First-principles data

PBEsol ΔSCF on r2SCAN+rVV10 geometries run on SiO2 (amorphous, 4.1 surface OH per nm²), Si atom (in a molecule with no bond to the surface; bonded to F and 3 C) of intact adsorbed SiMe3F, coverage 0.69 per nm² (remark: not checked against measurements; one small patch, and a learned potential made the glass; the surface is metastable, as it has a lower form) finished: core-level Si 2p3/2 binding-energy shift (relative to Si bonded to F and 3 C in gaseous SiMe3F) = -0.52 eV